First-principles data

At the HSE06 level, GaTiF6 (P-1) shows a calculated direct gap Eg^dir of 3.41 eV, a calculated band gap including spin-orbit coupling of 3.38 eV, a crystallographic density Dx of 3.54 g/cm^3 and an energy above the convex hull of competing phases of 2 meV atom⁻¹.
According to HSE06, GdNaO2 (R-3m, #166) has a calculated direct gap Eg^dir of 5.64 eV and a calculated band gap including spin-orbit coupling of 5.56 eV.
At the HSE06 level, Mg4Al6O12Se (I-43m) shows a calculated direct gap Eg^dir of 5.05 eV.
According to HSE06, Ti2ThCu2O7 (Cmcm, #63) has a calculated direct gap Eg^dir of 2.20 eV, a calculated band gap including spin-orbit coupling of 2.17 eV, a crystallographic density Dx of 6.44 g/cm^3 and an energy above the convex hull of competing phases of 105 meV atom⁻¹.
According to HSE06, magnesium bismuthate (Pnma, #62) has a calculated direct gap Eg^dir of 1.77 eV. As measured, Bi2MgO6 (P42/mnm) has an optical gap of 1.61 eV (diffuse reflectance).
According to HSE06, Al4Ga2Zn3Se12 (C2, #5) has a calculated direct gap Eg^dir of 2.79 eV and a calculated band gap including spin-orbit coupling of 2.70 eV.
At the HSE06+D3 level, Sb2AsS2 (C2/m, #12) shows a calculated direct gap Eg^dir of 0.58 eV, a calculated band gap including spin-orbit coupling of 0.35 eV, a crystallographic density Dx of 5.65 g/cm^3 and an energy above the convex hull of competing phases of -11 meV atom⁻¹. Experiment gives it a density of 5.21 g/cm³ (paakkonenite).
According to HSE06, SrLaAsTe (R3m) has a calculated direct gap Eg^dir of 1.81 eV and a calculated band gap including spin-orbit coupling of 1.13 eV.
At the HSE06 level, TiMgLiSbO6 (R3, #146) shows a calculated direct gap Eg^dir of 4.73 eV.
According to r2SCANh, B20 osmium monosilicide has a calculated direct gap Eg^dir of 1.15 eV, a calculated band gap including spin-orbit coupling of 0.75 eV, a crystallographic density Dx of 13.60 g/cm^3 and an energy above the convex hull of competing phases of -28 meV atom⁻¹. As measured, OsSi (P213) has a band gap of 0.34 eV (cubic), a band gap of 0.34 eV (direct) and a density of 13.71 g/cm³ (FeSi type).
According to HSE06, Bi25RuO40 (R3) has a calculated direct gap Eg^dir of 2.92 eV and a calculated band gap including spin-orbit coupling of 2.37 eV.
At the HSE06 level, Ir2SbP3 (P21, #4) shows a calculated direct gap Eg^dir of 1.63 eV and a calculated band gap including spin-orbit coupling of 1.20 eV.
According to HSE06, MoGd15O24 (R-3, #148) has a calculated direct gap Eg^dir of 2.76 eV, a calculated band gap including spin-orbit coupling of 2.73 eV, a crystallographic density Dx of 7.61 g/cm^3 and an energy above the convex hull of competing phases of 27 meV atom⁻¹.
According to r²SCAN, Al6Be2O11 (C2/c, #15) has a calculated direct gap Eg^dir of 6.77 eV.
At the HSE06 level, SrCaPb2O6 (Pmn21) shows a calculated direct gap Eg^dir of 1.55 eV.
According to HSE06, GdCsF4 (Pnma, #62) has a calculated direct gap Eg^dir of 8.96 eV.